Within r²SCAN+U, Fe(SeO4)(OH) in Cc is found to have a net magnetic moment μ of 0.00 μB/atom.

Within r²SCAN, CeRu2B2 in I4/mmm is found to have a net magnetic moment μ of 0.19 μB/atom.

Within r²SCAN, Y2CAs in I-42d is found to have a net magnetic moment μ of 0.00 μB/atom.

LiBe(CO3)F in R3 was studied in r²SCAN, where its net magnetic moment μ equals 0.00 μB/atom.

V2GaC MAX phase was studied in r²SCAN, where its net magnetic moment μ equals 0.00 μB/atom.

Within r²SCAN, RbBa2Ta3O10 in P4/mmm is found to have a net magnetic moment μ of 0.00 μB/atom.

CuMnGa2O5 in C2/m was studied in r²SCAN+U, where its net magnetic moment μ equals 0.00 μB/atom.

GeAsSe in Pnna was studied in HSEsol, where its net magnetic moment μ equals 0.00 μB/atom.

P2H4S in Cmcm was studied in r²SCAN+D4, where its net magnetic moment μ equals 0.00 μB/atom.

KCdP in P4/nmm was studied in HSEsol, where its net magnetic moment μ equals 0.00 μB/atom.

Ta6SiC2 in I4/mcm was studied in r²SCAN, where its net magnetic moment μ equals 0.00 μB/atom.

BeB2O4 in P21/m was studied in GGA-PBE, where its net magnetic moment μ equals 0.00 μB/atom.

Within r²SCAN, Fe3CoP2 in Pmc21 is found to have a net magnetic moment μ of 0.88 μB/atom.

Within GGA-PBE, Na3NbSe4 in P-421c is found to have a net magnetic moment μ of 0.00 μB/atom.

Within r²SCAN, Cu2O2Cl in P21/m is found to have a net magnetic moment μ of 0.00 μB/atom.

Within r²SCAN0, SrSiF6 in I4/m is found to have a net magnetic moment μ of 0.00 μB/atom.

Within r²SCAN, Cs4CoO2I in Immm is found to have a net magnetic moment μ of 0.00 μB/atom.

MgBr2·2H2O in C2/m was studied in GGA-PBE, where its net magnetic moment μ equals 0.00 μB/atom.

Within r²SCAN+rVV10, Cs2AgAu in Fm-3m is found to have a net magnetic moment μ of 0.00 μB/atom.

VMnBe4 in P-3m1 was studied in r²SCAN, where its net magnetic moment μ equals 0.00 μB/atom.

CsLa2CuSe4 in Cmcm was studied in r²SCAN+rVV10, where its net magnetic moment μ equals 0.00 μB/atom.

Ca2Cu6P5 in I4/mmm was studied in r²SCAN, where its net magnetic moment μ equals 0.00 μB/atom.

Cs3MnBr5 in I4/mcm was studied in GGA-PBE, where its net magnetic moment μ equals 0.00 μB/atom.

Within r²SCAN+U+rVV10, Rb2FeCl5 in Cm is found to have a net magnetic moment μ of 0.00 μB/atom.

Within r²SCAN, MgAsN in Pnma is found to have a net magnetic moment μ of 0.00 μB/atom.

Within GGA-PBE, LaTiTaO6 in C2 is found to have a net magnetic moment μ of 0.00 μB/atom.

Within r²SCAN+rVV10, ordered ThSe1.5S0.5 in Pmc21 is found to have a net magnetic moment μ of 0.00 μB/atom.

AgCdSi3As5 in P1 was studied in r²SCAN, where its net magnetic moment μ equals 0.00 μB/atom.

Within r²SCAN, CsCu2Se2 in I4/m is found to have a net magnetic moment μ of 0.00 μB/atom.

Within r²SCAN+rVV10, KBiP2S6 in P21 is found to have a net magnetic moment μ of 0.00 μB/atom.

Y2Rh3PtSi4 in P4/nmm was studied in r²SCAN, where its net magnetic moment μ equals 0.00 μB/atom.

Cd4SbI5 in Cm was studied in r²SCAN, where its net magnetic moment μ equals 0.00 μB/atom.